orthorhombic CuGeO3 (Pmma) was studied in PBEsol+SOC, where its net magnetic moment equals 0.20 μB per atom.